r2SCAN on r2SCAN+rVV10 geometries gives a surface Ru atom (bonded to 9 Ru, and to Mo of the adsorbate; level with the adsorbate-free surface's top heavy atom) beside the adsorbed product of the step MoO2Cl2 → MoO2Cl* + Cl* on bare Ru(0001) surface (coverage 0.99 per nm²) (remark: the product may have lower forms) a Bader charge of Ru (ground state) of -0.20 e and a Bader charge of Ru (with the core hole, counting its charge) of -0.48 e.
r2SCAN on r2SCAN+rVV10 geometries predicts that a surface Ru atom (bonded to H, 6 Al and 4 Ru, and to C of the adsorbate; 0.1 Å above the adsorbate-free surface's top heavy atom; one of 2 alike) beside reacted InMe3 (split into CH3In (on Al and Ru) and 2 × CH3 (on Al and Ru)) on clean RuAl(110) (coverage 1.00 per nm²) (remark: other products may be lower) has a Bader charge of Ru (ground state) of -1.57 e, a Bader charge of Ru (with the core hole, counting its charge) of -1.43 e and a range of the initial-state Ru 3d5/2 shifts over the like atoms (highest less lowest) of 0.08 eV.